Simulation summary

Crystal  Space group  System  Functional  Lattice constant a [Å]  Lattice constant b [Å]  Lattice constant c [Å]  Density [g/cm³]  Mean distance to the nearest neighbour [Å]  Shortest distance from P to its first shell of neighbours [Å]
Nb$_2$AsP$_3$  Cm  ε_[001] = -2.25%, uniaxial  DFT (PBE)  9.015  3.324  7.489  5.929  2.507  2.330